Calculated properties

Q: What does LDA give for tungsten(IV) fluoride [I4/mmm, No. 139]?
A: The volume per atom is 11 Å³/atom.

Task: estimate the LDA result for Ge3SnC4 [Pm] (remark: doubtful: it includes the strain energy of another functional's geometry).
Answer: formation energy 0.9 eV/atom

Task: estimate the HSE06 result for Zn2Hg3Te5 [I-4m2, No. 119].
Answer: theoretical band gap Eg 0.8 eV

Task: estimate the HSE06 result for Mn6Te5S [R3, No. 146] (uniaxial ε_[11-20] = +1.6%, ε⊥ = 0).
Answer: average nearest-neighbour interatomic distance 2.782 angstrom, shortest Te–neighbor distance in the first coordination shell 2.840 angstrom and first-shell Te bond distance (max.) 3.078 angstrom

Q: What does mBEEF give for InAlPSb [P21/m, No. 11]?
A: The density of electronic states g(E) within roughly 0.2 eV on either side of the Fermi level is 0.259 states/eV per atom.

Q: What does PET-OMat-S+D3(BJ) (machine-learned potential) give for R-niobia [C2/m, No. 12] (-1.2% [001] uniaxial strain)?
A: The energy relative to the unstrained structure is 1.495 meV/atom and the uniaxial normal stress (compression negative) is -2.740 GPa.

Task: estimate the r²SCAN+rVV10 result for NiCu5 [R32, No. 155].
Answer: volume per atom 11 Å³/atom

Q: What does LDA give for Ti3Br2Cl4 [P3m1, No. 156]?
A: The electron band mass is 1.30 m0.